DFT results

amorphous InGaO_x (In/Ga = 1/1), O atom (bonded to 1 In and 2 Ga; 2.63 Å from the defect) at interstitial H (charge -1; as H on metal; nearest metals Ga at 1.5 Å, In at 2.3 Å, Ga at 3.2 Å, In at 3.3 Å and Ga at 3.3 Å) by DFT-r2SCAN (remark: not checked against measurements; a learned potential made the glass; usually not the lowest form at this charge; without the cell's charged background, about 0.2 eV higher per unit of positive charge; with the core hole its sign may differ) -> ΔE_B(O 1s, initial state) with respect to the pristine-film O average -0.18 eV, initial-state O 1s core-level binding energy shift relative to the same atom in the defect-free structure -0.67 eV
the aqueous conversion of [Mo(C6H6O7)(OH)2(H2O)] (distorted octahedral, triplet, ligand bound by 1 alcohol OH and 2 carboxyl O, protonated at carboxyl O and coordinated alcohol O) to [MoO(C6H6O7)(H2O)2] (octahedral, singlet, ligand bound by 1 alcohol O and 2 carboxyl O, protonated at carboxyl O ×2), balanced by liquid water; ligand, in any protonation state: citrate by ωB97M-V/SMD//B3LYP-D4 with no outer waters (remark: not checked against measurements) -> ΔG⦵ at 25 °C 1.1 kJ/mol
bilayer of GaSe-type GaInS2 (S-Ga-In-S from the bottom) on HfSe2 in AbC CbbC stacking, stacking order: bottom → top, anions: uppercase, in-plane lattices: strained to match by rev-vdW-DF2 (remark: not checked against measurements; sensitive to the choice of valence shells) -> energy relative to AbC AccA stacking 74.18 meV per unit cell, d_int (distance between the layers' facing atomic planes) 3.673 Å
silicon carbide (SiC) in P6_3mc, No. 186, wurtzite-type, sheared along [2-1-10] on (0001) with the remaining stresses relaxed to zero by DFT-r2SCAN -> ρv² of the slowest elastic wave under 28% shear strain 44.3 GPa
amorphous InGaO_x (In/Ga = 1/2), Ga atom (bonded to 4 O; 3.64 Å from the defect) at an O vacancy (charge 0; the missing O was bonded to 1 In and 2 Ga; nearest metals Ga at 1.2 Å, In at 2.2 Å, Ga at 2.6 Å, Ga at 2.8 Å and Ga at 3.5 Å) by DFT-r2SCAN (remark: such values missed their lab check; a learned potential made the glass) -> ⁷¹Ga NMR quadrupolar coupling parameter C_Q -20.7 MHz, asymmetry η_Q of the quadrupole coupling tensor 0.55
reaction Ru(EtCp)(dmpd)* → Ru(dmpd)* + (EtCp)* on Ru(0001) precovered with 7.5 CO per nm², 1.59 nm² cell, dmpd: 2,4-dimethylpentadienyl by harmonic transition-state theory on rev-vdW-DF2 (remark: this method missed its lab check on clean surfaces' barriers; a lower path may have been missed; any barrier to entering the layer is left out; the saddle is mainly another motion than the bond's breaking; may be too fast, as any rise to the separated fragments isn't counted) -> log10 of the reactive sticking coefficient at 300 °C, neglecting site blocking by the layer 0.0
hydrogen-covered germanium (001) 2×1 surface, reaction CH3(g) + H* → CH4(g) (abstraction by a radical) at a surface Sn atom next to Ge, cell cross-section 2.56 nm² parallel to the surface by rev-vdW-DF2//r2SCAN+rVV10 (remark: not checked against measurements; an electron probably moves on adsorption; the surface has already gained unpaired spins) -> precursor-state adsorption energy before reaction (negative = bound) -0.81 eV
cleavage of CH2CH* into CH2C* and H* on the Al/Cu-terminated (101) surface of θ-phase CuAl2 by optB88-vdW//rev-vdW-DF2 (remark: not checked against measurements; the surface itself rearranges) -> surface reaction energy ΔE, each adsorbate in its own cell 0.50 eV
rhombohedral antimony telluride in R-3m, No. 166, substitutional boron impurity at the tellurium site (BTe), Wyckoff position 6c, coordinated by 3 Sb at an average distance of 3.00 Å by DFT-HSE06 (remark: this method missed its lab check) -> q_max (stable charge states) 0.00 e
gallium phosphide (GaP), silicon–nitrogen complex (SiGa–NP), charge -1, Cs symmetry, local vibrational mode: the 5th highest of 8, mostly of atoms other than the defect's Si and N, in a phonon gap by DFT-r2SCAN -> greater of the fractional contributions to the mode kinetic energy from the 2 P neighbours 2.43 Å away from the Si of the defect 0.19, squared amplitude of the normalised mass-weighted eigenvector on a P atom 2.43 Å from the defect Si, smaller of 2 such values 0.15, proportion of the vibrational mode's kinetic energy localised on the silicon of the defect 0.07, fractional contribution to the mode kinetic energy from a Ga neighbour 2.48 Å away from the Si of the defect 0.02
bimolecular gas-phase exchange RhF6 + TiCl4 → RhClF5 + TiCl3F by ωB97M-V//ωB97X-D3(BJ) -> ratio of the Eckart tunneling-corrected to the uncorrected rate constant for the highest TS at 100 °C 1, ratio of the Eckart tunneling-corrected to the uncorrected rate constant for the highest TS at 200 °C 1, ratio of the Eckart tunneling-corrected to the uncorrected rate constant for the highest TS at 300 °C 1, ratio of the Eckart tunneling-corrected to the uncorrected rate constant for the highest TS at 400 °C 1
amorphous GaZnO_x (Ga/Zn = 2/1), O atom (bonded to 2 Ga and 1 Zn; 2.81 Å from the defect) at an O vacancy (charge +2; the missing O was bonded to 3 Ga and 1 Zn; nearest metals Ga at 2.4 Å, Ga at 2.4 Å, Ga at 2.5 Å, Zn at 2.7 Å and Zn at 3.0 Å) by DFT-r2SCAN (remark: such values missed their lab check; a learned potential made the glass; includes a lasting rearrangement of the glass) -> ¹⁷O quadrupole coupling constant (C_Q) -5.42 MHz, asymmetry η_Q of the quadrupole coupling tensor 0.67